Crystal  Symmetry  Case  Theory  Remark  Result
tetragonal Pd4FePt3  I4/mmm, No. 139  on the lattice of Ni4FePt3  PW91  doubtful  density of states at the Fermi level 1.024 states/eV per atom; spin polarisation near the Fermi level -13.20 %
Ta2NbC3  P-3m1  at 3 GPa  DFT (LDA)  -  density of states at the Fermi level 0.287 states/eV per atom
RuNiGe2  P21  at 12 GPa  DFT (r2SCAN)  -  density of states at the Fermi level 0.128 states/eV per atom
Ta2NbSi6  C222  at 7.5 GPa  WC  -  density of states at the Fermi level 0.342 states/eV per atom